Simulation summary

RbKAu2 in Amm2, (010) surface, 7.0 Å film by GGA-PBEsol (remark: doubtful: the cells may differ in a second way, such as a distortion that only some of them made, so their differences needn't come from the stated change) → vacuum work function 2.76 eV
Ca3RhSn3 in C2/m, (001) surface, 14.2 Å film by r²SCAN → vacuum work function 3.67 eV
Rh3GeBi2 in Cmc21, (100) surface, 11.6 Å film by r2SCAN+D3(BJ) → vacuum work function 4.34 eV
Mo5Al3 in I4/mcm, (001) surface, 8.8 Å film by GGA-PBEsol → vacuum work function 4.43 eV
orthorhombic WNi₂ in Immm, orthorhombic, (110) face, 6.4 Å thick film by r²SCAN → vacuum work function 5.03 eV
FeCoSi in Pnma, (010) surface, 3.7 Å film by PBEsol+SOC → vacuum work function 4.82 eV
Mg6Pt2Ag in P-3m1, (10-10) surface, 15.9 Å film by GGA-PBEsol → vacuum work function 3.44 eV
NiAu2CuSn2 in Immm, (100) surface, 7.9 Å film by rMGGAC → vacuum work function 4.60 eV
BaRuZnP, thin (100)-oriented layer, ~8 Å thick, indexed on the ordered crystal's axes by r²SCAN → vacuum work function 2.76 eV
orthorhombic Ca₃MgIn in Cmcm, orthorhombic, (001) face, 10.9 Å thick film by DFT-LDA → vacuum work function 3.20 eV
PtAuAg2 in C2/m, (010) surface, 7.1 Å film by DFT-LDA → vacuum work function 4.88 eV
MnPt₂Al, thin (110)-oriented layer, ≈12 Å thick, Al → In substitution at the outermost Al sites by r²SCAN → vacuum work function 4.36 eV
Nb₂IrAl₃, thin (101̄0)-oriented layer, about 9 Å thick, orientation given in the ordered crystal's axes, with gallium in place of the outermost aluminum by HISS → vacuum work function 3.96 eV
rhombohedral Pd₃AuSb₈ in R3̄, rhombohedral, (0001) face, 3.8 Å thick film by r²SCAN → vacuum work function 4.31 eV
monoclinic TiMoSe₄ in Cm, monoclinic, 2D sheet, layer count 1 by r2SCAN+D3(BJ)-ATM → vacuum work function 5.81 eV
cubic MgZrPtAg in F4̄3m, cubic, (110) face, 4.6 Å thick film by r2SCAN+SOC → vacuum work function 4.13 eV
tetragonal gallium(III) antimonide in I4̄m2, tetragonal, (100) face, 13.6 Å thick film by r2SCAN+rVV10 → vacuum work function 4.44 eV [experiment: GaSb (F-43m): work function 4 eV (single crystal, (100) face, p-type)]
hexagonal Ba₃AlN₃ in P6₃/m, hexagonal, (112̄0) face, 8.0 Å thick film by TM → vacuum work function 2.35 eV
cubic Rb₂MnI₆ in Fm3̄m, cubic, (111) face, 19.2 Å thick film by HSE → vacuum work function 6.00 eV
orthorhombic TaNi₂Te₂ in Pnma, orthorhombic, 2D sheet, layer count 2 by DFT-LDA → vacuum work function 4.51 eV
cubic MoPd₁₂ in Im3̄, cubic, (001) face, 3.7 Å thick film by WC → vacuum work function 4.74 eV
tetragonal Zr₂NbIn in P4/mmm, tetragonal, (110) face, 12.4 Å thick film by optB86b-vdW → vacuum work function 4.38 eV
Hf₂ZnN, thin (112̄0)-oriented layer, ~10 Å thick, indexed on the ordered crystal's axes by r²SCAN → vacuum work function 3.40 eV
orthorhombic La₅NiTe₂ in Pbam, orthorhombic, (010) face, 18.8 Å thick film by DFT-LDA → vacuum work function 3.04 eV